| formula | symmetry | theory | result |
|---|---|---|---|
| tetragonal Ba2ZrS4(101)/rhombohedral GeSb2Te4(0001) | - | r2SCAN+rVV10 with HSE06 band edges | valence-band edge of Ba2ZrS4 above that of GeSb2Te4 -0.231 eV; conduction-band edge of Ba2ZrS4 above that of GeSb2Te4 0.904 eV |
| Ge–GaSb0.5625As0.4375 heterointerface grown on GaAs0.75Sb0.25(110) | - | HSE06+SOC | valence-band edge of Ge above that of GaSb0.5625As0.4375 0.0642 eV; calculated band gap of Ge 0.312 eV; calculated band gap of GaSb0.5625As0.4375 0.759 eV |
| Pd5InTe2 | I4/mmm | DFT (r2SCAN) | G 21 GPa; modulus of elasticity 53 GPa |
| cubic LiF(100)/tetragonal K2MgH4(001) | - | r2SCAN+rVV10 with HSE06 band edges | valence-band edge of LiF above that of K2MgH4 -4.59 eV; conduction-band edge of LiF above that of K2MgH4 2.65 eV |